Calculated properties

Calculations on a C atom (bonded to 3 C and Pt) of intact adsorbed Pt(MeCp)Me3 on hydroxyl-covered monoclinic ZrO₂(1̄11) with a bridging OH density of 4.5 × 10¹⁴ cm⁻² (coverage 0.75 per nm²) with PBEsol ΔSCF on r2SCAN+rVV10 geometries (remark: not checked against measurements) yield a core-level C 1s binding-energy shift (relative to C bonded to 3 C and Pt in gaseous Pt(MeCp)Me3) of -0.83 eV.
With HSE06, we obtain for Mg on Ti's site next to interstitial H in rutile TiO2 in P42/mnm (charge 0, spin 1/2, about C1 symmetry, nucleus: O with 3 Ti at 1.93 to 1.98 Å, 2.69 Å from the atom with the most spin) (remark: this charge is never the stable one) an oxygen-17 hyperfine interaction tensor eigenvalue closest to zero of -0.02 MHz, an oxygen-17 hyperfine interaction tensor eigenvalue with the middle absolute value of -0.14 MHz, a ¹⁷O A-tensor eigenvalue of largest magnitude of -11.7 MHz and a core spin-polarisation contribution to A_iso(¹⁷O) of 3.08 MHz.